compound, space group, system, method, remark, result
gaseous Sc(SiMe3)Cl2⁺, -, "doublet, rearranged, cation of: dichloro(trimethylsilyl)scandium", ωB97X-D3(BJ), -, Hirshfeld charge on the Sc atom 0.65 e; Hirshfeld charge on each Cl atom -0.17 e; Hirshfeld spin population on the Sc atom 0.36; Hirshfeld spin population on each Cl atom 0.01
Heusler ScNi2Ga, -, -, r2SCAN + Boltzmann transport, this method missed its lab check; the phonons aren't converged, phonon-limited resistivity at 295 K 21.7 μΩ cm; phonon-limited resistivity at 373 K 27.4 μΩ cm; phonon-limited resistivity at 673 K 47.9 μΩ cm
amorphous phase of In-Ga-Zn-O with 5:1:6 cation stoichiometry, -, "Zn atom (bonded to 5 O; to 4 O without the defect; 2.34 Å from the defect) at an O vacancy holding two H (charge +2; as one H on metal and a hydroxyl; the missing O was bonded to 1 In and 3 Zn; nearest metals Zn at 1.8 Å, In at 2.0 Å, Zn at 2.4 Å, Zn at 2.4 Å and In at 3.6 Å)", r2SCAN meta-GGA, "not checked against measurements; a learned potential made the glass; includes a lasting rearrangement of the glass; without the cell's charged background, about 0.2 eV higher per unit of positive charge; with the core hole its sign may differ", initial-state Zn 1s binding-energy shift (relative to its element's mean in the defect-free film) -0.11 eV; initial-state Zn 1s binding-energy shift (relative to the same atom without the defect) -0.11 eV
"slab model of the monoclinic HfO2 (-111) surface (P21/c, free-standing, 3 cation layers)", -, "H2O adsorbed on both faces, 4 per 44 Å² on each", r2SCAN+rVV10, not checked against measurements; some molecules are loosely bound and turn easily; sensitive to the arrangement of H, mean bond length in cation layer 1 (counted from the face with the higher vacuum level) 2.134 Å; mean bond length in cation layer 2 (counted from the face with the higher vacuum level) 2.125 Å; mean bond length in cation layer 3 (counted from the face with the higher vacuum level) 2.132 Å
"slab model of the monoclinic ZrO2 (-111) surface (P21/c, free-standing, 5 cation layers)", -, "HCl adsorbed on both faces, 3 per 44 Å² on each", one-shot HSE06 on r2SCAN+rVV10 orbitals and geometries, not checked against measurements; sensitive to the arrangement of H; the k-mesh can miss a band edge, "electron affinity (from the bulk band edge, mean of both faces) 4.19 eV"
zinc-blende SiGe, -, "H_i-P_Si pair, 0 charge state in the ordered alloy", r2SCAN meta-GGA, such values missed their lab check; one k-point can split like atoms by about 0.3 eV, "initial-state Ge 2p binding-energy shift from the perfect crystal (mean over 3 atoms 2.4 Å from the defect's centre) 0.29 eV; initial-state Si 2p binding-energy shift from the perfect crystal (mean over 3 atoms 3.0 Å from the defect's centre) 0.00 eV; initial-state Ge 2p binding-energy shift from the perfect crystal (one atom 3.5 Å from the defect's centre, the lower in value of 2 sorts there) -0.34 eV; initial-state Ge 2p binding-energy shift from the perfect crystal (mean over 3 atoms 3.5 Å from the defect's centre, the higher in value of 2 sorts there) 0.04 eV; initial-state Si 2p binding-energy shift from the perfect crystal (mean over 5 atoms 4.1 Å from the defect's centre) 0.06 eV; initial-state Si 2p binding-energy shift from the perfect crystal (mean over 3 atoms 5.0 Å from the defect's centre) -0.12 eV"
gas-phase reaction GaF3 + NH3 → GaF2(NH2) + HF, -, -, PBE0-D3(BJ), not checked against measurements, reaction enthalpy at 298 K 16.3 kJ/mol; reaction entropy at 298 K and 1 bar 3 J/(mol K)
"bare NiSi (010) substrate (Pnma axes, b < a, c)", -, "C atom (in CH3; bonded to 3 H, and to Si of the surface) of reacted ZnMe2 (split into CH3Zn (on Ni and Si) and CH3 (on Si)), adsorption density 0.89 nm⁻²", RPBE ΔSCF on r2SCAN+rVV10 geometries, "not checked against measurements; the thin slab distorts; the surface is metastable, as it has a lower form; other products may be lower", "core-level C 1s binding-energy shift (relative to C bonded to 3 H and Zn in gaseous ZnMe2, after adding the adsorbate-free surface's work function) -1.45 eV"
gas-phase reaction RuCp2 + HF → RuCpF + CpH, -, -, ωB97M(2)//PBE0-D3(BJ), not checked against measurements; the saddle lies below the separated products; the barrier from the reactants' complex may be much higher, "activation enthalpy at 298 K (one step, from separated reactants) 193.5 kJ/mol"
perovskite SrTiO3 with 1 La and 1 Na both substituting for Sr per 8 formula units, -, "most favorable arrangement found, C2 symmetry, no external stress", r2SCAN+rVV10, not checked against measurements, mean bond length of Sr 2.723 Å; shortest bond of Sr 2.590 Å; effective coordination number of Sr 11.3; largest displacement of Sr from its ideal site 0.04 Å; mean bond length of Na 2.741 Å; shortest bond of Na 2.551 Å
bare C54-TiSi2(001), -, "reaction SiMe2(NMe2)2 → C6H17N2Si* + H* (by C-H scission; SiMe2(NMe2)2 = bis(dimethylamino)dimethylsilane), 1.57 nm² cell", r2SCAN+rVV10, the slab has a lower form, C-H distance at the transition state (a bond that the reaction breaks) 1.58 Å; lower bound on the transition state's imaginary frequency 1066 cm-1
α-cristobalite SiO2(101) slab bearing 4.9 single silanols (≡Si-OH) per square nanometer of surface, -, "band of the O-H stretch of weakly hydrogen-bonded OH bonded to Si (the higher in wavenumber of 2 such; 2 modes per cell) at the reacting site after the step O-H* + HfBr4 → O-HfBr3* + HBr, cell covering 1.6 square nanometres", r2SCAN+rVV10, such values missed their lab check in r2SCAN+rVV10; the product may have lower forms, harmonic wavenumber (intensity-weighted mean) 3769 cm-1; harmonic wavenumber with D in place of H 2745 cm-1
amorphous indium zinc oxide with an atomic In:Zn ratio of 1:1, -, "O atom (bonded to 2 In and 2 Zn at 2.00 to 2.33 Å), pristine structure from quench run 1", HSE06 on r2SCAN geometries, such values missed their lab check; a learned potential made the glass, quadrupole coupling C_Q of ¹⁷O 1.93 MHz
tetragonal BaTiO3, P4mm, As on Ba's site, r2SCAN with HSE06 band edges, the perfect host is probably unstable at 0 K; a further charge may be stable, lowest stable charge 0.00 e
decomposition of chemisorbed or physisorbed CH3N(CH2)CH2CHN(CH3)CH3 to surface-bound CH3N(CH2)CH2CHN(CH2)CH3 and H on Co/Si-terminated CoSi(100), -, -, r2SCAN+rVV10//rev-vdW-DF2, not checked against measurements; the slab's lower magnetic state isn't used, reaction energy (each species adsorbed separately) 0.43 eV
stage-1 LiC6, -, -, RPBE, not checked against measurements, squared Drude plasma energy (along a) 43.7 eV²; squared Drude plasma energy (along c) 4.79 eV²
reaction HI* + F* → HF* + I* on Ru(0001) precovered with 11.8 O per nm², -, 1.02 nm² of surface per periodic cell, r2SCAN+rVV10//rev-vdW-DF2, "the same calculation in rev-vdW-DF2 missed its lab check on clean surfaces' barriers; the barrier may be too low, as DFT didn't follow the whole path; DFT didn't follow the whole path", activation barrier from the separately adsorbed reactants 0.79 eV; reverse activation barrier from the separately adsorbed products 2.10 eV
Dy-doped wurtzite GaN with Dy on 16.7% of cation sites, -, "stress-free, Ga40Dy8N48 SQS supercell, one configuration", r2SCAN+rVV10, -, density 6.717 g/cm³; effective polar phonon frequency (perpendicular to c) 518 cm-1; effective polar phonon frequency (along c) 467 cm-1
gas-phase dissociative electron attachment e⁻ + Si(SiMe3)F2 → Si(SiMe3)F⁻ + F, -, -, B2GP-PLYP-D3(BJ)//ωB97X-D3(BJ), not checked against measurements, thermochemical threshold energy at 0 K 4.52 eV
wurtzite AlN with Sc on 25% of the cation sites, -, "(0001) film at 0% biaxial strain, one quasi-random Al36Sc12N48 cell", r2SCAN+rVV10, -, mean Bader charge of Al 2.50 e; mean Bader charge of Sc 1.88 e; mean Bader charge of N -2.34 e
gaseous InHF2⁻, -, "doublet, anion of: difluorohydridoindium", ωB97X-D3(BJ), -, zero-point energy 0.216 eV
TiN(111) with θ(O) = 1 at the next N sites and θ(H) = 1/3 on top of the O, -, "reaction O-H* + MoF6 → O-MoF5* + HF, 0.93 nm² supercell, gas pressure 10 Pa", transition-state theory on r2SCAN+rVV10, this method missed its lab check on sticking probabilities; includes a rearrangement of the surface, "log10 of the net rate per site in s⁻¹, ignoring competing reactions (150 °C) -1.1; log10 of the net rate per site in s⁻¹, ignoring competing reactions (250 °C) 1.3; log10 of the net rate per site in s⁻¹, ignoring competing reactions (350 °C) 2.9; log10 of the net rate per site in s⁻¹, ignoring competing reactions (450 °C) 3.8"
"hydroxylated rutile SnO2(110), with 4.7 terminal OH and 4.7 bridging OH per nm²", -, "band of the O-H stretch of hydrogen-bonded OH bonded to two Sn (6 modes per cell), cell covering 1.3 square nanometres", rev-vdW-DF2, -, mean length of the stretching bonds 1.027 Å
gas-phase reaction Co(MeCp)(C2H4)2 → Co(C2H4)2 + MeCp, -, -, a collision-limit estimate on ωB97M(2)//PBE0-D3(BJ), not checked against measurements; far from the other functionals, log10 of an upper bound on the high-pressure rate constant in s⁻¹ (200 °C) -23.9; log10 of an upper bound on the high-pressure rate constant in s⁻¹ (300 °C) -16.0; log10 of an upper bound on the high-pressure rate constant in s⁻¹ (400 °C) -10.5